Q: What does r2SCAN+rVV10 give for a single V adatom on Pd(100) (remark: this method missed its lab check on barriers; the adatom is metastable, as it's lower once it enters or rearranges the surface; the slab's magnetism may be an artefact)?
A: The lowest hopping diffusion barrier is 1.076 eV and the adatom–surface atom exchange barrier, E_ex is 0.080 eV.